First-principles data

Compound & Symmetry & Functional & Result \\
\hline
CaLaNi$_2$Sb$_2$ & P6$_3$/mmc & r2SCAN & Sb 5s PDOS per atom integrated over occupied states 1.6; mean energy of the filled antimony 5s states measured from the Fermi level -9.57 eV; Sb 5p PDOS per atom integrated over occupied states 4.1; mean energy of the filled antimony 5p states measured from the Fermi level -2.82 eV \\
rhombohedral UBi$_3$Rb$_3$Te$_8$ & R$\bar{3}$m & r2SCAN+rVV10 & Rb 4p PDOS per atom integrated over occupied states 6.0; occupied Rb 4p band centre relative to the VBM -11.37 eV; Bi 6s PDOS per atom integrated over occupied states 2.0; occupied Bi 6s band centre relative to the VBM -10.51 eV; Bi 6p PDOS per atom integrated over occupied states 2.5; U 6d PDOS per atom integrated over occupied states 2.4 \\
MnFe$_3$V$_2$(PO$_4$)$_6$ & P1 & r2SCAN+U & Mn 3d PDOS per atom integrated over occupied states 4.9; occupied Mn 3d band centre relative to the VBM -3.59 eV; Fe 3d PDOS per atom integrated over occupied states 5.6; occupied Fe 3d band centre relative to the VBM -6.19 eV; V 3d PDOS per atom integrated over occupied states 3.0; occupied V 3d band centre relative to the VBM -2.11 eV \\
Cs$_2$SrTa$_6$Cl$_{18}$ & R-3 & r2SCAN+rVV10 & Cs 5p PDOS per atom integrated over occupied states 6.0; occupied Cs 5p band centre relative to the VBM -8.58 eV; Ta 5d PDOS per atom integrated over occupied states 3.5; occupied Ta 5d band centre relative to the VBM -3.19 eV; Cl 3p PDOS per atom integrated over occupied states 5.4; occupied Cl 3p band centre relative to the VBM -4.54 eV \\
Cs$_2$VAs$_2$ & Ibam & r2SCAN+rVV10 & As 4p PDOS per atom integrated over occupied states 4.2; occupied As 4p band centre relative to the VBM -1.79 eV \\
C6H10N18O4 & P21/c & r2SCAN+rVV10 & C 2p PDOS per atom integrated over occupied states 2.2; occupied C 2p band centre relative to the VBM -5.55 eV; H 1s PDOS per atom integrated over occupied states 0.5; occupied H 1s band centre relative to the VBM -6.71 eV; O 2p PDOS per atom integrated over occupied states 4.4; occupied O 2p band centre relative to the VBM -3.39 eV \\
TcOF2 & Pnna & r2SCAN & Tc 4d PDOS per atom integrated over occupied states 4.7; occupied Tc 4d band centre relative to the VBM -3.88 eV; O 2p PDOS per atom integrated over occupied states 4.7; occupied O 2p band centre relative to the VBM -4.78 eV; F 2p PDOS per atom integrated over occupied states 5.5; occupied F 2p band centre relative to the VBM -5.97 eV \\
K$_5$O$_2$Br & Cmcm & r2SCAN+rVV10 & K 3p PDOS per atom integrated over occupied states 6.0; occupied K 3p band centre relative to the VBM -13.59 eV; O 2p PDOS per atom integrated over occupied states 5.4; occupied O 2p band centre relative to the VBM -0.28 eV; Br 4p PDOS per atom integrated over occupied states 5.7; occupied Br 4p band centre relative to the VBM -3.87 eV \\
Zr$_2$Ni$_2$IrPtAl$_2$ & P-4m2 & r2SCAN & Zr 4d PDOS per atom integrated over occupied states 3.1; mean energy of the filled zirconium 4d states measured from the Fermi level -3.32 eV; Ni 3d PDOS per atom integrated over occupied states 8.8; mean energy of the filled nickel 3d states measured from the Fermi level -2.20 eV; Ir 5d PDOS per atom integrated over occupied states 8.0; mean energy of the filled iridium 5d states measured from the Fermi level -3.50 eV \\
Ba$_2$InOsO$_6$ & Fm-3m & r2SCAN & Ba 5p PDOS per atom integrated over occupied states 5.9; occupied Ba 5p band centre relative to the VBM -11.87 eV; In 5s PDOS per atom integrated over occupied states 0.5; occupied In 5s band centre relative to the VBM -7.42 eV; In 5p PDOS per atom integrated over occupied states 0.7; occupied In 5p band centre relative to the VBM -5.26 eV \\
CaIrPdSi$_2$ & I-4m2 & r2SCAN & Ir 5d PDOS per atom integrated over occupied states 8.2; mean energy of the filled iridium 5d states measured from the Fermi level -3.49 eV; Pd 4d PDOS per atom integrated over occupied states 9.3; mean energy of the filled palladium 4d states measured from the Fermi level -4.44 eV; Si 3p PDOS per atom integrated over occupied states 3.1; mean energy of the filled silicon 3p states measured from the Fermi level -4.06 eV \\
Ti3FeRu4 & P4/mmm & r2SCAN & Ti 3d PDOS per atom integrated over occupied states 2.8; mean energy of the filled titanium 3d states measured from the Fermi level -2.47 eV; Fe 3d PDOS per atom integrated over occupied states 6.4; mean energy of the filled iron 3d states measured from the Fermi level -3.66 eV; Ru 4d PDOS per atom integrated over occupied states 7.4; mean energy of the filled ruthenium 4d states measured from the Fermi level -2.66 eV \\
La$_3$Si$_2$O$_8$Cl & C2/c & r2SCAN & La 5d PDOS per atom integrated over occupied states 1.1; occupied La 5d band centre relative to the VBM -2.32 eV; La 4f PDOS per atom integrated over occupied states 0.2; occupied La 4f band centre relative to the VBM -1.41 eV; Si 3p PDOS per atom integrated over occupied states 0.8; occupied Si 3p band centre relative to the VBM -3.43 eV \\
SrZrP$_2$ & R-3m & r2SCAN & Zr 4d PDOS per atom integrated over occupied states 2.7; P 3p PDOS per atom integrated over occupied states 4.3; mean energy of the filled phosphorus 3p states measured from the Fermi level -2.29 eV \\
MnNiP & P2$_1$/m & r2SCAN & Mn 3d PDOS per atom integrated over occupied states 5.6; mean energy of the filled manganese 3d states measured from the Fermi level -3.08 eV; Ni 3d PDOS per atom integrated over occupied states 8.9; mean energy of the filled nickel 3d states measured from the Fermi level -2.67 eV; P 3p PDOS per atom integrated over occupied states 4.0; mean energy of the filled phosphorus 3p states measured from the Fermi level -5.40 eV \\
CaPd$_2$Ga$_2$ & P4/nmm & r2SCAN & Pd 4d PDOS per atom integrated over occupied states 9.3; mean energy of the filled palladium 4d states measured from the Fermi level -3.57 eV; Ga 4s PDOS per atom integrated over occupied states 1.3; mean energy of the filled gallium 4s states measured from the Fermi level -6.55 eV; Ga 4p PDOS per atom integrated over occupied states 2.3; mean energy of the filled gallium 4p states measured from the Fermi level -2.95 eV \\
V$_7$S$_{12}$ & C2/m & r2SCAN+rVV10 & V 3d PDOS per atom integrated over occupied states 3.9; mean energy of the filled vanadium 3d states measured from the Fermi level -2.40 eV; S 3p PDOS per atom integrated over occupied states 4.5; mean energy of the filled sulfur 3p states measured from the Fermi level -3.63 eV \\
Y$_3$Mg$_3$IrPt$_2$ & P-62m & r2SCAN & Y 4d PDOS per atom integrated over occupied states 2.1; mean energy of the filled yttrium 4d states measured from the Fermi level -2.58 eV; Ir 5d PDOS per atom integrated over occupied states 8.6; mean energy of the filled iridium 5d states measured from the Fermi level -2.47 eV; Pt 5d PDOS per atom integrated over occupied states 9.2; mean energy of the filled platinum 5d states measured from the Fermi level -3.58 eV \\
SrCu$_2$GeSe$_4$ & I222 & r2SCAN & Cu 3d PDOS per atom integrated over occupied states 9.8; occupied Cu 3d band centre relative to the VBM -2.38 eV; Ge 4s PDOS per atom integrated over occupied states 1.3; occupied Ge 4s band centre relative to the VBM -10.75 eV; Ge 4p PDOS per atom integrated over occupied states 2.3; Se 4p PDOS per atom integrated over occupied states 4.8 \\
CuGa$_2$Al & P2$_1$/m & r2SCAN & Al 3p PDOS per atom integrated over occupied states 1.9; mean energy of the filled aluminum 3p states measured from the Fermi level -4.39 eV \\
barium thiosilicate & Pnma & r2SCAN+rVV10 & Ba 5p PDOS per atom integrated over occupied states 6.0; occupied Ba 5p band centre relative to the VBM -12.06 eV; Si 3p PDOS per atom integrated over occupied states 2.3; S 3p PDOS per atom integrated over occupied states 5.1; occupied S 3p band centre relative to the VBM -1.82 eV \\
CePtH & Cmcm & r2SCAN & H 1s PDOS per atom integrated over occupied states 1.1; mean energy of the filled hydrogen 1s states measured from the Fermi level -4.29 eV \\
La$_2$CuZn$_4$Ge$_3$ & P-4m2 & r2SCAN & Zn 3d PDOS per atom integrated over occupied states 9.9; mean energy of the filled zinc 3d states measured from the Fermi level -7.85 eV; Ge 4s PDOS per atom integrated over occupied states 1.5; mean energy of the filled germanium 4s states measured from the Fermi level -9.10 eV; Ge 4p PDOS per atom integrated over occupied states 3.6; mean energy of the filled germanium 4p states measured from the Fermi level -3.18 eV \\
TlMnPdCl6 & P1 & r2SCAN+U+rVV10 & Tl 6s PDOS per atom integrated over occupied states 2.0; occupied Tl 6s band centre relative to the VBM -3.31 eV; Tl 6p PDOS per atom integrated over occupied states 0.7; Mn 3d PDOS per atom integrated over occupied states 5.1; occupied Mn 3d band centre relative to the VBM -4.10 eV; Pd 4d PDOS per atom integrated over occupied states 8.8 \\